According to LDA, bilayer CaCl<sub>2</sub> in the CdI<sub>2</sub> structure, parallel, AbC BcA stacked (stacking listed bottom to top, anions in uppercase) (remark: not checked against measurements) has a valence-band maximum (VBM) vs. vacuum above the slab of -8.131 eV and an energy of the conduction band bottom with the top-side vacuum level set to zero of -2.960 eV.